Simulation summary

[DFT (r2SCAN)] Zr2SiAsS2 (P-4m2), (001) surface: surface energy σ = 0.38 J m⁻²
[DFT (r2SCAN)] Pd4AgHg3 (P4/mmm): atomic volume = 17.1 Å^3/atom
[r²SCAN+rVV10] LuCdAsSe (P3m1), (01-13)-oriented surface: surface energy σ = 0.74 J m⁻²
[DFT (r2SCAN)] Rb3GdSc2O6 (P63/mcm) (remark: the magnetic order is undecided): largest atomic magnetic moment = 6.85 μ_B, μ_0M_s = 0.44 T, ferromagnetic stabilization energy relative to the lowest competing magnetic order = 0.0 meV per magnetic atom
[r²SCAN+rVV10] WMoTe4 (Pmn21): average surface energy of the equilibrium crystal shape = 0.37 J m⁻², Wulff area fraction of the main facet family = 63 %, Wulff shape flatness = 3.69, elongation of the equilibrium crystal shape = 1.08, particle sphericity from the Wulff construction = 0.70, nanoparticle formation energy (size 5 nm) = -0.099 eV atom⁻¹
[hybrid DFT (HSE06)] Be11SnSe12 (P-31m): computed energy gap = 0.00 eV
[DFT (r2SCAN)] Ti7MoN8 (Fm-3m), (100)-oriented surface: Ead (intact H2O, r2SCAN) = -0.73 eV
[r²SCAN+U+rVV10] PdV2F12 (P-1): E_exfol = 15.8 meV/Å^2
[DFT (r2SCAN)] Pt2As (P-62m): computed energy gap = 0.00 eV
[DFT (r2SCAN)] Pb2Sc4Ta3N6 (R3m): atomic volume = 13.9 Å^3/atom
[DFT (r2SCAN)] Y17Zr20N40 (R-3m): E_form = -1.90 eV atom⁻¹
[DFT (r2SCAN)] SrLa3Al2Ir2O12 (P1): crystal density = 8.05 g/cc, energy relative to competing phases = 45 meV atom⁻¹, cohesive energy = 6.26 eV atom⁻¹, N(EF) = 0.32 per eV per atom
[DFT (r2SCAN)] Cr3Pt2N2 (P-3m1): bulk elastic modulus = 226 GPa
[DFT (r2SCAN)] K2PdSnSe4 (I4/mcm): shear modulus μ = 13 GPa, tensile modulus = 33 GPa
[r²SCAN+U] AlV2O4 (Pmma) (remark: the magnetic order is undecided): net magnetic moment μ = 0.00 μB/atom
[DFT (r2SCAN)] HfPdAuIn (F-43m), interstitial H: H binding energy (one added atom) = -0.66 eV, effective volume of one added hydrogen atom = 3.6 Å^3, difference in total cell magnetic moment (with minus without one interstitial H atom) = 0.00 μ_B
[DFT (r2SCAN)] Na6LaSb3 (R-3m): bulk elastic modulus = 32 GPa
[DFT (r2SCAN)] In2(CN2)3 (C2): bulk elastic modulus = 70 GPa
[DFT (r2SCAN)] Sc4Hf2C4NBr (P-3m1): E_form = -1.16 eV atom⁻¹
[r²SCAN+rVV10] Rb5C6 (C2221): net magnetic moment μ = 0.00 μB/atom
[r²SCAN+U] Fe4B6O13 (I-42m): bulk elastic modulus = 191 GPa
[hybrid DFT (HSE06)] garnet-type Dy3Sc2Ga3O12 (remark: 4f levels left out): computed energy gap = 5.47 eV
[HSE06+D3] Na2CdSiSe4 (I-42m): computed direct band gap = 2.79 eV, crystal density = 3.92 g/cc
[hybrid DFT (HSE06)] Cs8HfMo6O24 (C2/m): computed direct band gap = 5.59 eV